First-principles data

| Compound | System | Method | Remark | Result |
|---|---|---|---|---|
| amorphous InGaZnO4 quenched at 3 K/ps | Zn atom (bonded to 4 O at 1.92 to 2.16 Å), non-defective cell, melt-quench realization 6 | LAK on r2SCAN geometries | such values missed their lab check; a learned potential made the glass | quadrupole coupling C_Q of ⁶⁷Zn -27.4 MHz |
| O vacancy plus Cl close to the interface between amorphous SiO2 and β-phase Ga2O3(-201) | 1.0 Å into β-Ga2O3 from interface 1 | DFT-r2SCAN | one site in one model; not checked against measurements | passivation reaction energy (negative if exothermic) exchanging atoms with Cl2 molecules (Fermi level at mid-gap of β-Ga2O3) -2.84 eV; passivation reaction energy (negative if exothermic) from HCl, releasing 1/2 H2 (Fermi level at mid-gap of β-Ga2O3) -1.87 eV |
| step RuH* + H* → Ru* + H2* on the Al/Ru-terminated RuAl(110) surface | - | harmonic transition-state theory on RPBE//rev-vdW-DF2 | the path's real top is probably higher; only an estimate, as no saddle converged | log10 of the forward rate constant in s⁻¹ (200 °C, per site at unit coverages) 3.3; log10 of the forward rate constant in s⁻¹ (300 °C, per site at unit coverages) 5.0; log10 of the forward rate constant in s⁻¹ (400 °C, per site at unit coverages) 6.2; log10 of the backward rate constant in s⁻¹ (300 °C, per site at unit coverages) 6.5 |
| tungsten substituting for zinc together with added hydrogen near the amorphous Al2O3/amorphous InGaZn4O7 interface | 2.7 Å deep in a-InGaZn4O7, measured from interface 1 | DFT-r2SCAN | one site in one model; not checked against measurements | binding energy (positive if bound) relative to a free H atom (charge +4 before and after) 0.79 eV |
| A-type lanthanum(III) oxide | complex of a Hf-for-La substitution and a Zr-for-La substitution, lowest-energy structure taken separately for each charge | DD-r2SCAN | the supercell may bias an open shell's anisotropy; not checked against measurements | slope of the formation energy with tensile biaxial strain in the (001) plane (charge -1, Fermi level at the valence band top) 181 meV/%; slope of the formation energy with tensile strain under uniaxial stress along [100] (charge -1, Fermi level at the valence band top, minimum over orientations) -63 meV/%; slope of the formation energy with tensile strain under uniaxial stress along [100] (charge -1, Fermi level at the valence band top, maximum over orientations) 84 meV/% |
| interstitial Ni in amorphous AlN | charge state +3, E_F at midgap, averaged over the lowest-energy site of each cell | DD-PBE0 on r2SCAN geometries | not checked against measurements; a learned potential made the glass; charge or spin leaves the guest in some cells | solution energy (against a free Ni atom) -0.09 eV |
| amorphous Ga-Zn-O with Ga:Zn = 5:1 | Ga atom (neighbours O at 1.82, 1.84 and 1.90 Å; H at 1.80 Å; nearest metal Ga at 2.70 Å; 1.58 Å from the defect) at an O vacancy holding one H (charge 0; as H on metal; the missing O was bonded to 3 Ga and 1 Zn; nearest metals Ga at 1.6 Å, Ga at 1.9 Å, Ga at 2.0 Å, Zn at 2.6 Å and Ga at 3.5 Å) | HSE06 on r2SCAN geometries | a learned potential made the glass; this form is never the stable one in HSE06 | net s spin on the atom (in its PAW sphere) 0.023 electrons; net p spin on the atom (in its PAW sphere) 0.044 electrons; net d spin on the atom (in its PAW sphere) 0.020 electrons |
| clean, dimerized Si0.5Ge0.5(100) with p(2x2) dimer buckling | surface Ge atom (bonded to 3 Si, and to C of the adsorbate; 0.6 Å below the adsorbate-free surface's top heavy atom) beside intact adsorbed CO2, adsorption density 0.82 nm⁻² | r2SCAN on r2SCAN+rVV10 geometries | one random arrangement of the alloy | Bader charge of Ge (ground state) -0.06 e; Bader charge of Ge (with the core hole, counting its charge) -0.67 e |
| exit-channel complex of the gas-phase Ti(CH3)Cl3 + SiH2Cl2 → Ti(SiHCl2)(CH3)Cl2 + HCl silylation | singlet state | r2SCAN-D4//ωB97X-D3(BJ) | not checked against measurements | enthalpy at 298 K relative to the separated reactants 158.5 kJ/mol |
| gallium(III) nitride | complex of a Mn-for-Ga substitution and a F interstitial defect, charge -1, spin 2, about Cs symmetry, nucleus: Ga with 4 N at 1.89 to 1.96 Å, 3.22 Å from the atom with the most spin, mean of 2 alike | PBEsol on HSE06 geometries | - | quadrupole coupling eQVzz/h of ⁶⁹Ga -12.6 MHz; net spin on the atom (in its Voronoi cell) 0.011 electrons |
| NiCp2 adsorbed on Ir(111), with a quarter layer of O in fcc hollows (2×2) | adsorbed as the whole molecule, 0.98 per square nanometre | r2SCAN+rVV10 | partly dissociated, with a bond stretched by over 18% | net Bader charge on the adsorbate 0.31 e; magnitude of the adsorbate's Hirshfeld spin moment 0.88 μB |
| amorphous mixed oxide of indium, gallium and zinc in the atomic proportions 3:1:1 | Ga atom (bonded to 4 O; to 5 O without the defect; 3.26 Å from the defect) at interstitial H (charge +1; as a hydroxyl; nearest metals Zn at 2.3 Å, Zn at 2.5 Å, In at 2.6 Å, In at 2.8 Å and In at 2.8 Å) | DFT-r2SCAN | not checked against measurements; a learned potential made the glass; includes a lasting rearrangement of the glass; without the cell's charged background, about 0.2 eV higher per unit of positive charge; with the core hole its sign may differ | initial-state Ga 1s binding-energy shift (relative to its element's mean in the defect-free film) 0.20 eV; initial-state Ga 1s binding-energy shift (relative to the same atom without the defect) 0.19 eV |
| amorphous mixed oxide of indium, gallium and zinc in the atomic proportions 5:1:6 | O atom (bonded to 1 In and 3 Zn at 1.89 to 2.07 Å), non-defective cell, melt-quench realization 7 | LAK on r2SCAN geometries | such values missed their lab check; a learned potential made the glass | quadrupole coupling C_Q of ¹⁷O -1.44 MHz |
| Si–Si bond cleavage in the silicon cluster model SiH3-SiH3 by HF2⁻ in aqueous solution | etchant 1 mol dm⁻³, 1 additional explicit solvent water, associative mechanism | ωB97M-V/SMD//B3LYP-D4 | this method missed its lab check; with so few waters the separated reactants lie too high, so the etchant seems too reactive | Gibbs energy of the reactant complex relative to the separated reactants (25 °C) 31.1 kJ/mol; Gibbs energy of the intermediate relative to the separated reactants (adduct, 25 °C) 60.9 kJ/mol; Gibbs energy of the second transition state relative to the separated reactants (Si-Si breaks and 2 H transfers, 25 °C) 95.1 kJ/mol; Gibbs energy of the product complex relative to the separated reactants (25 °C) -85.7 kJ/mol |
| Co(0001) (clean surface) | C atom (bonded to 2 H and 2 C; one of 2 alike) of intact adsorbed tricarbonyl(1,3-cyclohexadiene)ruthenium, adsorption density 1.19 nm⁻² | RPBE ΔSCF on r2SCAN+rVV10 geometries | its lab check passed, but had no case like this; the hole is probably overscreened in this small cell; a charge-transfer final state, so the main line may lie higher | core-level C 1s binding energy (from the Fermi level, calibrated to one measured line) 284.83 eV |
| shorted FeCAP made of (001)-oriented Pca21 Hf0.5Zr0.5O2 and Mo(110) electrodes | 8 cation planes thick, ordered alloy, bcc Mo strained to fit the film, abrupt single-domain model, polarization counted from cubic fluorite, with Al in place of the metal of the electrode's first plane at its top interface, polarized away from the top interface, at the interface that the polarization points toward | r2SCAN+rVV10 | not checked against measurements; an electrode reconstructed; the film reconstructed here | areal density of contacts from the film's Zr to the electrode's Mo 13.9 per nm²; shortest length of contacts from the film's Zr to the electrode's Mo 2.79 Å; mean length of contacts from the film's Zr to the electrode's Mo 3.18 Å |